DFT results

At the r2SCAN+D4 level, a neutral thallium interstitial in TlRbC2O6 [R-3] (calculated in a cell of 30 atoms) shows a net spin moment of the cell of 1 μB and a largest spin moment on one atom of 0.233 μB.